Calculated properties

With r2SCAN+rVV10 with HSE06 band edges, we obtain for a N_Se center in antimonselite (antimony triselenide) (4c Wyckoff site, 3 Sb neighbors, mean distance 2.87 Å) (remark: a further charge may be stable; this method missed its lab check) a lowest stable charge of -1 e.

With hybrid DFT (HSE06), we obtain for an Ag_i center in zinc telluride (ZnTe) (remark: a lower state may be missing; the guest may have taken a host atom's site; this method missed its lab check) a lowest stable charge of -1 e.

Calculations on a Rh_Al center in ordered In0.75Al0.25As (P-43m, No. 215) (chemically ordered alloy) with DD-RSH-CAM yield a lowest stable charge of -1 e.

With DD-RSH-CAM, we obtain for an In_La center in hexagonal lanthana (P-3m1, No. 164) (remark: a further charge may be stable) a lowest stable charge of -2 e.

Calculations on a Mn_i center in zinc-blende boron phosphide with r2SCAN with HSE06 band edges (remark: a lower state may be missing; a further charge may be stable) yield a lowest stable charge of -1 e.

With r2SCAN with HSE06 band edges, we obtain for Au on Hf's site in HfSiO4 (I41/amd) a lowest stable charge of -3 e.

With hybrid DFT (HSE06), we obtain for a Mo_Zr center in PZO (PbZrO3) (Pbam, No. 55) (remark: a charge may not be stable; a further charge may be stable) a lowest stable charge of -3 e.

Calculations on a Sb_Mg center in ordered Mg0.5Zn0.5Se (P-4m2, No. 115) (chemically ordered alloy) with hybrid DFT (HSE06) yield a lowest stable charge of -1 e.

With r2SCAN with HSE06 band edges, we obtain for a Re_Al center in ordered Ga0.125Al0.875N (Cm, No. 8) (ordered alloy, Wyckoff position 4b, coordinated by 4 N at an average distance of 1.89 Å) a lowest stable charge of -2 e.

With r2SCAN with HSE06 band edges, we obtain for a Pt_i center in ferroelectric lithium tantalate (remark: a lower state may be missing; a further charge may be stable) a lowest stable charge of -2 e.

With r2SCAN with HSE06 band edges, we obtain for interstitial Fe in wurtzite BeO (P63mc) (remark: a lower state may be missing; a charge may not be stable; a further charge may be stable) a lowest stable charge of -4 e.

Calculations on P on Te's site in zinc-blende CdTe (F-43m) with DD-RSH-CAM (remark: this method missed its lab check) yield a lowest stable charge of -1 e.

With r2SCAN with HSE06 band edges, we obtain for a Cr_Al center in ordered Ga0.75Al0.25P (P-43m, No. 215) (chemically ordered alloy) (remark: a charge may not be stable; this method missed its lab check) a lowest stable charge of -2 e.

Calculations on a Ce_Mo center in rhombohedral molybdenum disulphide with r2SCAN+rVV10 with HSE06 band edges (remark: not checked against measurements) yield a lowest stable charge of -2 e.

Calculations on a Pb_Ga center in luzonite Ga0.75Al0.25As (P-43m, No. 215) (chemically ordered alloy) with hybrid DFT (HSE06) (remark: a charge may not be stable; this method missed its lab check) yield a lowest stable charge of -1 e.

Calculations on Pt on Ga's site in GaAlSb2 (P-4m2) (an ordered alloy) with hybrid DFT (HSE06) (remark: a charge may not be stable) yield a lowest stable charge of -2 e.

Calculations on a Cu_Mo center in 2H-molybdenum diselenide with r2SCAN+rVV10 with HSE06 band edges (remark: this method missed its lab check) yield a lowest stable charge of -2 e.

With r2SCAN+rVV10 with HSE06 band edges, we obtain for a Bi_Se center in arsenic selenide (As2Se3) (C2/m, No. 12) (at the 4i position with 3 As nearest neighbours at 2.58 Å on average) (remark: this method missed its lab check) a lowest stable charge of -1 e.

Calculations on an Ar_i center in Al7BN8 (Cm, No. 8) (chemically ordered alloy) with hybrid DFT (HSE06) (remark: the carriers may be the host's own; a lower state may be missing; this method missed its lab check) yield a lowest stable charge of -2 e.